* wurtzite zinc oxide, pair made of a sulfur substitutional on oxygen and a zinc monovacancy, charge -1, spin 1/2, about Cs symmetry, nucleus: S with 3 Zn at 2.30 to 2.31 Å, part of the defect and with the most spin: r²SCAN on HSE06 geometries (remark: this charge is never the stable one) quadrupole coupling eQVzz/h of ³³S -21.0 MHz, net spin on the atom (in its Voronoi cell) 0.426 electrons